Calculated properties

Calculations on N<sub>O</sub>–N<sub>O</sub> in cubic scandium sesquioxide (lowest-energy configuration for each charge state) with DD-r2SCAN (remark: not checked against measurements) yield a relaxation volume (charge +2, Fermi level at the valence band top) of 6.4 Å³ and a relaxation volume (charge +2, Fermi level at the conduction band bottom) of 9.0 Å³.

With r2SCAN on r2SCAN+rVV10 geometries, we obtain for the reaction Si-O + CH3OH → Si-OCH3 + H-O of one molecule with one Si-O bond in BPSG oxide with atomic ratios B/Si = 3/14 and P/Si = 2/14 (simulation cell Si<sub>28</sub>B<sub>6</sub>P<sub>4</sub>O<sub>75</sub>) (attack at Si in 4-fold O coordination, leaving O attached to 1 P and 1 Si with a bond angle of 151°, at one 1.63 Å bond selected for a low-energy TS) (remark: not checked against measurements; the glass is a bond-switching model) an energy of the molecule beside the bond before it reacts (relative to the free gas and the empty glass) of -0.27 eV.

With PBEsol, we obtain for the band of the antisymmetric deformation of GeH3 bonded to Ge (2 modes per cell) at the reacting site after the step Ge2H6(g) → Ge2H5* + H* (at two bonded surface atoms (bare Si and bare Si)) on otherwise H-terminated Si(110) (1.3 nm² surface cell) (remark: not checked against measurements; the product may have lower forms) an infrared intensity (per cell, field normal to the surface) of 18 km/mol.

With PBEsol on HSE06 geometries, we obtain for C on Si's site next to interstitial H in 3C-SiC in F-43m (3C polytype, charge 0, spin 1/2, about C3v symmetry) a net spin on all the C atoms of 0.53 electrons, a net spin on all the H atoms of 0.03 electrons and a net spin on all the Si atoms of 0.45 electrons.

With LAK on r2SCAN geometries, we obtain for a Ga atom (bonded to 4 O; 3.61 Å from the defect) at an O vacancy with one H 3.5 Å away (charge -1; as H on metal; the missing O was bonded to 3 In and 1 Ga; the metals nearest to the vacant site are In at 1.6 Å, In at 1.8 Å, In at 2.2 Å, Zn at 3.5 Å and Ga at 3.6 Å) in InGaZnO<sub>4</sub> (amorphous) (remark: such values missed their lab check; a learned potential made the glass; metals trap two of the electrons, and in HSE06 such forms are almost never as stable as charge +1) a quadrupole coupling C_Q of ⁷¹Ga of -12.1 MHz.

With r2SCAN, we obtain for an In atom (bonded to 6 O; 3.60 Å from the defect) at interstitial H (charge +1; as a hydroxyl; nearest metals In at 2.4 Å, In at 2.4 Å, In at 2.5 Å, In at 2.7 Å and In at 3.5 Å) in In<sub>2</sub>O<sub>3</sub> (amorphous) (remark: such values missed their lab check, which had only other elements; a learned potential made the glass; the structure isn't a minimum in HSE06) a quadrupole coupling C_Q of ¹¹⁵In of 176 MHz and a field-gradient asymmetry η of 0.26.

Calculations on SiF<sub>2</sub>(CH<sub>3</sub>)<sub>2</sub>(a) → SiF(CH<sub>3</sub>)<sub>2</sub>(a) + F(a) on the Pt(111) facet with harmonic transition-state theory on RPBE//rev-vdW-DF2 yield a log10 of the backward rate constant in s⁻¹ (300 °C, per site at unit coverages) of 11.2 and a log10 of the reaction probability per collision from the gas (300 °C) of -19.9.

Calculations on the ZrSe<sub>2</sub> monolayer supported on a polar α-In<sub>2</sub>Se<sub>3</sub>-like In<sub>2</sub>S<sub>3</sub> monolayer (1×1/1×1 stacking, polar layer strained to match, polarization pointing toward ZrSe<sub>2</sub> on its tetrahedral side) with optB86b-vdW (remark: not checked against measurements) yield an electrostatic potential step (vacuum above minus below) of 1.462 V.

Calculations on an In atom (with a share of the trapped electrons; neighbours O at 2.16, 2.18, 2.25, 2.44 and 2.52 Å; nearest metal In at 3.24 Å; 2.05 Å from the defect) at an O vacancy (charge 0; the missing O was bonded to 4 In; nearest metals In at 1.8 Å, In at 2.0 Å, In at 2.4 Å, In at 2.6 Å and In at 3.3 Å) in amorphous ternary oxide containing indium and gallium in a mole ratio of 3 to 1 with r2SCAN (remark: such values missed their lab check, which had only other elements; a learned potential made the glass; it may ionize in a larger cell) yield a quadrupole coupling C_Q of ¹¹⁵In of 281 MHz and a field-gradient asymmetry η of 0.16.

Calculations on H diffusion along the (11-23)[1-100] symmetric tilt grain boundary in hcp Ru with r2SCAN (remark: this method missed its lab check) yield a migration barrier of the interstitial H (along [1-100]) of 0.30 eV and a migration barrier of the interstitial H (along [11-2-2]) of 0.52 eV.

With DD-r2SCAN, we obtain for Se on C's site in C in Fd-3m (net spin 1 μB at charge -1 and 0 μB at charge -2, in a metastable form at charge -1) a transition level above valence band (-1/-2) of 5.11 eV and a transition level below conduction band (-1/-2) of 0.48 eV.

Calculations on an O atom (in OH; bonded to H, and to 2 Cu of the surface) of the adsorbed product of the step H2O → OH* + H* (H2O dissociates at a bond to H) on bare Cu(110) (coverage 0.93 per nm²) with PBEsol ΔSCF on r2SCAN+rVV10 geometries (remark: the product may have lower forms) yield a core-level O 1s binding energy (from the Fermi level, calibrated to one measured line) of 530.58 eV.

Calculations on tantalum(III) nitride (TaN) in P-62m, No. 189 (ε polymorph, pulled along [2-1-10] with the five other stress components held at zero) with r2SCAN yield a distance between the Ta-N neighbours that the load stretches most (at 0% tensile strain) of 2.041 Å, a distance between the Ta-N neighbours that the load stretches most (at 1% tensile strain) of 2.052 Å, a distance between the Ta-N neighbours that the load stretches most (at 2.5% tensile strain) of 2.069 Å, a distance between the Ta-N neighbours that the load stretches most (at 5% tensile strain) of 2.102 Å, a distance between the Ta-N neighbours that the load stretches most (at 7.5% tensile strain) of 2.138 Å and a distance between the Ta-N neighbours that the load stretches most (at 10% tensile strain) of 2.181 Å.

With PBEsol on r2SCAN geometries, we obtain for a single interstitial Ir atom in a-La<sub>2</sub>Hf<sub>2</sub>O<sub>7</sub> (charge state q = +1, electron chemical potential at midgap, average over the cells' most stable sites) (remark: not checked against measurements; a learned potential made the glass) a solution energy (against bulk Ir) of 2.58 eV and a solution energy (against a free Ir atom) of -5.80 eV.

With HSE06 ΔSCF, we obtain for an O atom (bonded to 1 S at 1.64 Å and 2 Hf at 2.10 to 2.29 Å; bonded to the added S; 1.7 Å into the amorphous HfO2 from the interface) at an O vacancy with added S (charge +2; 2.6 Å into the amorphous HfO2 from the interface) in a stack of all-amorphous HfO<sub>2</sub>-on-In<sub>2</sub>O<sub>3</sub> stack (remark: atoms' shifts narrowly missed their lab check; one small model of the interface; includes a wider rearrangement of the stack) a core-level O 1s binding-energy shift (relative to the same atom without the defect) of 2.45 eV.

With LDA on r2SCAN+rVV10 geometries, we obtain for an IrO<sub>2</sub>(110)/PbTiO<sub>3</sub>(001)/IrO<sub>2</sub>(110) capacitor (P4mm film, O-terminated electrodes) under short-circuit conditions (11 cation planes thick, ending in PbO, rutile IrO2 strained to fit the film, single domain) (remark: the same calculation in HSE06 missed its lab check; an electrode reconstructed; an interface reacted) an electron barrier (interface that the polarization points away from) of 1.03 eV, an electron barrier (interface that the polarization points toward) of 0.69 eV, a hole barrier (interface that the polarization points away from) of 0.59 eV and a hole barrier (interface that the polarization points toward) of 0.93 eV.